{"formula": "Cu3BrI2", "sg": "Imm2", "case": "(100) surface, 8.5 Å film", "xc": "DFT (PBE)", "E_vac − E_CBM [eV]": 3.3}
{"formula": "rhombohedral Sb2Se2Te", "sg": "R3m, #160", "case": "2D sheet, 2-layer", "xc": "hybrid DFT (HSE06)", "remark": "doubtful", "E_vac − E_CBM [eV]": 5.1}
{"formula": "PbBr2", "sg": "Pnma", "case": "sheet, 1 layer", "xc": "rev-vdW-DF2", "E_vac − E_CBM [eV]": 4.4}
{"formula": "CdF2", "case": "2D sheet", "xc": "hybrid DFT (HSE06)", "E_vac − E_CBM [eV]": 4.4}
{"formula": "orthorhombic PdSeS(100) slab", "sg": "Pca21, #29", "case": "5.8 Å thick film", "xc": "DFT (r2SCAN)", "E_vac − E_CBM [eV]": 4.7}
{"formula": "hexagonal Mg4PBr5(10-10) slab", "sg": "P-62m, #189", "case": "13.6 Å thick film", "xc": "PBE0@PBE", "E_vac − E_CBM [eV]": 2.7}
{"formula": "monoclinic AgGaBr4", "sg": "C2/m, #12", "case": "2D sheet, 2-layer", "xc": "DFT-LDA", "E_vac − E_CBM [eV]": 5.1}
{"formula": "trigonal MgGeN2(11-20) slab", "sg": "P3m1, #156", "case": "9.6 Å thick film", "xc": "DFT (PBEsol)", "E_vac − E_CBM [eV]": 4.0}
{"formula": "rhombohedral ScAlO3(11-20) slab", "sg": "R3c, #161", "case": "10.1 Å thick film", "xc": "DFT (PBE)", "E_vac − E_CBM [eV]": 2.9}
{"formula": "MgSiO3", "case": "(100)-oriented film, thickness t ≈ 10 Å (ordered-cell indices)", "xc": "revTPSS", "E_vac − E_CBM [eV]": 3.1}
{"formula": "SnSi3", "sg": "R3m", "case": "(11-20) surface, 6.1 Å film, hydrogen-capped", "xc": "DFT-LDA", "E_vac − E_CBM [eV]": 3.6}
{"formula": "Bi2Sb2TeSe5", "case": "2D sheet", "xc": "hybrid DFT (HSE06)", "E_vac − E_CBM [eV]": 5.0}
{"formula": "CuPt-ordered InGaSb2", "sg": "R3m", "case": "(11-20) surface, 6.7 Å film", "xc": "DFT (PBEsol)", "E_vac − E_CBM [eV]": 4.6}
{"formula": "monoclinic TaVO5(010) slab", "sg": "P21/m, #11", "case": "3.7 Å thick film", "xc": "DFT (PBE)", "E_vac − E_CBM [eV]": 5.0}
{"formula": "LaCu2InO4", "sg": "C2/m", "case": "(010) surface, 3.6 Å film", "xc": "DFT (r2SCAN)", "E_vac − E_CBM [eV]": 2.9}
{"formula": "BiSbTe3", "case": "neutral Sb antisite on the Bi site in a sheet, 35 atoms per supercell", "xc": "HSE03", "E_vac − E_CBM [eV]": 4.5}
{"formula": "hexagonal-diamond Ge", "sg": "P63/mmc", "case": "(10-10) surface, 3.5 Å film, hydrogen-capped", "xc": "DFT (PBE)", "E_vac − E_CBM [eV]": 3.3}
{"formula": "tetragonal CsPbBr3(100) slab", "sg": "I4/mcm, #140", "case": "7.9 Å thick film", "xc": "DFT-LDA", "E_vac − E_CBM [eV]": 3.7}
{"formula": "tetragonal In5PAs4(100) slab", "sg": "I-4m2, #119", "case": "4.3 Å thick film", "xc": "DFT (r2SCAN)", "E_vac − E_CBM [eV]": 3.5}
{"formula": "trigonal Zn2PBr", "sg": "P3m1, #156", "case": "2D sheet, 2-layer", "xc": "PBE+D3(BJ)", "remark": "doubtful", "E_vac − E_CBM [eV]": 3.9}
{"formula": "rhombohedral Ga5PAs2Sb2(11-20) slab", "sg": "R3m, #160", "case": "8.2 Å thick film", "xc": "DFT-LDA", "E_vac − E_CBM [eV]": 4.1}
{"formula": "CdZnTe2", "case": "(11-20)-oriented film, ≈9-Å-thick layer, film plane {110} in the underlying cubic frame, outermost Te exchanged for Se", "xc": "DFT (PBEsol)", "E_vac − E_CBM [eV]": 3.9}
{"formula": "α-cristobalite SiO2(001) slab", "case": "10.6 Å thick film", "xc": "DFT (r2SCAN)", "E_vac − E_CBM [eV]": 4.4, "lab value": "SiO2 (amorphous): electron affinity = 0.9 eV (298 K)"}
{"formula": "α-Al2O3(0001) slab", "sg": "R-3c, #167", "case": "8.7 Å thick film", "xc": "r²SCAN+D4", "E_vac − E_CBM [eV]": 1.4, "lab value": "Al2O3 (phase not stated): electron affinity = 1 eV"}